Simulation summary

Compound	Symmetry	Case	Method	Remark	Result	experimental value
cubic perovskite rubidium magnesium trifluoride	Pm-3m, cubic	neutral fluorine vacancy (V_F), supercell of 35 atoms	SCAN	-	computed largest E_g near the Fermi energy 5.580 eV; computed energy separation between the highest filled and lowest empty states 1.153 eV	-
triclinic InScGeSiO7	P1, triclinic	-	DFT (PBEsol)	-	mean atomic volume 12.2 Å³/atom	-
monoclinic SrLiB3S6	Cc, monoclinic	-	DFT (PBEsol)	doubtful: it includes the strain energy of another functional's geometry	formation energy from the elements -0.91 eV/atom	-
tetragonal HgPdRb2I6	I4/mmm, tetragonal	-	DFT-LDA	doubtful	hole effective mass (harmonic mean over directions) 1.292 m_0	-
HfZrS4	-	neutral Hf-on-Zr antisite in a sheet, 36-atom cell	DFT (PBEsol)	-	valence band maximum below the vacuum level 6.33 eV	-
Si3C	-	(11-20) film, about 8 Å thick, with Ge for the outermost Si	DFT (PBE)	-	computed VBM–CBM gap 0.00 eV	-
Mg3P2	P-3m1	(11-20) surface, 10.3 Å film	DFT (PBE)	doubtful: it includes the strain energy of another functional's geometry	γ_surf 0.85 J m⁻²	-
(010) orthorhombic CdAs surface	Pbca, orthorhombic	film thickness 11.7 Å	DFT (PBEsol)	-	conduction band minimum below the vacuum level 4.20 eV	-
(0001) alpha-quartz silicon(IV) oxide surface	P3221, trigonal	film thickness 5.5 Å	r2SCAN meta-GGA	doubtful: it includes the strain energy of another functional's geometry	γ_surf 2.56 J m⁻²	SiO2 (quartz, P3121): mean surface energy 0.78 J/m² (powder)
(010) orthorhombic ScMgGe2 surface	Amm2, orthorhombic	film thickness 8.1 Å	DFT (PBEsol)	-	density of states within about 0.2 eV of the Fermi energy 0.564 states/eV per atom	-
(001) monoclinic Al4GeO8 surface	C2/m, monoclinic	film thickness 22.8 Å	PBE+D3	-	conduction band minimum below the vacuum level 4.48 eV	-
(11-20) rhombohedral ordered Hg0.2Zn0.8Se0.6Te0.4 surface	R3m, rhombohedral	film thickness 8.3 Å	DFT (PBEsol)	-	valence band maximum below the vacuum level 5.32 eV	-
(11-20) hexagonal Au2PtIr surface	P-6m2, hexagonal	film thickness 5.5 Å	DFT-LDA	-	γ_surf 1.85 J m⁻²	-
L12 Pd3Ti	-	-	WC	-	average Fermi velocity 2.553 10⁵ m/s	-
hexagonal Ge3P4	P63/m, hexagonal	-	optB86b-vdW	-	computed VBM–CBM gap 0.00 eV	-
sillimanite (Al2SiO5)	-	neutral aluminum vacancy (V_Al) (4-fold site), 32-atom supercell, elemental reference states	revPBE	doubtful: it includes the strain energy of another functional's geometry	ΔE_f 11.93 eV	-
CaCd2C3N6	C2/m	(010) surface, 10.7 Å film	DFT-LDA	-	valence band maximum below the vacuum level 5.65 eV	-
trigonal TaBaSbO6	P312, trigonal	-	HSE06@PBE	-	computed VBM–CBM gap 4.52 eV	-
cubic ordered Mg0.5Zn0.5Al2O4	F-43m, cubic	-	DFT (PBEsol)	-	incompressibility 197 GPa	-
monoclinic SnZrTe4	P2/m, monoclinic	-	rev-vdW-DF2	-	mean atomic volume 33.1 Å³/atom	-
tetragonal NiPtSi	I-4m2, tetragonal	neutral platinum vacancy (V_Pt), 24-atom supercell, elemental reference states	DFT (PBE)	-	ΔE_f 2.46 eV	-
monoclinic Ni3PtGeSi3	Pm, monoclinic	palladium incorporated on the nickel sublattice (Pd_Ni) (next to 2 Ge, 4 Ni and 4 Si), 16.7% Pd-doped	r2SCAN meta-GGA	-	density of states within about 0.4 eV of the Fermi energy 0.275 states/eV per atom	-
rhombohedral Pd3Pb2As	R-3m, rhombohedral	neutral lead on the palladium site (Pb_Pd), supercell of 24 atoms	DFT (PBE)	-	density of states within about 0.4 eV of the Fermi energy 0.409 states/eV per atom	-
monoclinic Cd6S5Se	Cm, monoclinic	-	Stillinger-Weber (force field)	-	mean atomic volume 25.3 Å³/atom	-
MgCdZn2O4	Pmm2	In substituting for Cd, under -3% of biaxial strain in the (100) plane ({100} on the underlying tetragonal axes), 1 in 4	PET-MAD-S 1.6 (machine-learned potential)	-	ΔE_sub -0.76 eV	-
(010) orthorhombic CuCa2 surface	Pnma, orthorhombic	film thickness 8.3 Å	DFT (PBEsol)	-	density of states within about 0.2 eV of the Fermi energy 0.802 states/eV per atom	-
(010) orthorhombic NbTaHfC3 surface	Imm2, orthorhombic	film thickness 6.7 Å	PET-OMAD-S (machine-learned potential)	-	γ_surf 1.75 J m⁻²	-
hexagonal titanium monosulphide (TiS)	P-6m2, hexagonal	(11-20)-oriented surface, film thickness 6.5 Å	DFT (PBE)	-	conduction band minimum below the vacuum level 3.79 eV	-
(11-20) rhombohedral ordered Mg0.5Cd0.5S surface	R-3m, rhombohedral	film thickness 11.4 Å	DFT (PBE)	-	computed minimum direct energy gap 0.858 eV	-
(010) orthorhombic PtRu2 surface	Immm, orthorhombic	film thickness 3.8 Å	LDA+SOC	-	density of states within about 0.2 eV of the Fermi energy 1.830 states/eV per atom	-
4H-barium manganese trioxide	-	neutral manganese vacancy (V_Mn), supercell of 40 atoms	DFT (PBEsol)	not the ground state	average outward displacement of the defect's nearest neighbors 0.186 Å; displacement d_max of the most displaced host atom 0.294 Å	-
ordered AlTe0.5Se0.5	-	nanosheet	PBE+D3(BJ)	doubtful	valence band maximum below the vacuum level 5.24 eV	-